{"compound": "Pd2Ni3GeSi3", "space_group": "Amm2", "system": "+1.2% shear strain between [010] and [100]", "method": "GGA-PBEsol", "strain energy per atom [meV per atom]": 0.358, "shearing stress [GPa]": 0.721}
{"compound": "distrontium iridium tetroxide", "space_group": "I4/mmm, tetragonal", "method": "BEEF-vdW", "total magnetic moment per atom [μB/atom]": 0.1, "measured": "Sr2IrO4 (K2NiF4 type): saturation moment per atom = 0.02 μB (in a saturating field, weak ferromagnetism of canted antiferromagnet, isothermal magnetisation)"}